Simulation summary

crystal & symmetry & system & theory & remark & result & experiment \\
\hline
Zr$_{3}$CN$_{2}$ & P-3m1 & - & PBE & doubtful & formation energy -1.51 eV/atom & - \\
Mg & Fm-3m & - & LDA & - & bulk modulus 42 GPa & Mg (P63/mmc): bulk modulus 35.4 GPa (isothermal) \\
MgSnTe$_{2}$ & P4/mmm & - & MACE-MPA-0 (machine-learned potential) & - & elastic constant C44 16.12 GPa; Poisson's ratio (Hill average) 0.267; longitudinal speed of sound in a polycrystal 3.429 km/s; transverse speed of sound in a polycrystal 1.935 km/s; elastic Debye temperature 206.3 K & - \\
AlIn$_{2}$N$_{3}$ & P-3m1 & - & PBE & - & shear modulus (Hill average) 104.9 GPa; Young's modulus (Hill average) 264.5 GPa; elastic constant C11 333.7 GPa; elastic constant C12 129.8 GPa; elastic constant C13 83.44 GPa & - \\
lithium aluminum selenide & R3m, rhombohedral & - & PBEsol & - & electron effective mass 0.18 m_e & - \\
Ni$_{6}$AuCu$_{2}$Sn$_{3}$ & Immm & biaxially strained by -1% in the (100) plane & PBEsol & - & computed band gap 0.00 eV & - \\
RbScF$_{4}$ & P4/mbm & - & PBE0 & - & computed smallest direct gap 9.295 eV & - \\
K$_{3}$TaNb$_{2}$O$_{9}$ & P4mm & - & PBE & - & hole mass (harmonic mean over directions) 1.775 m_e & - \\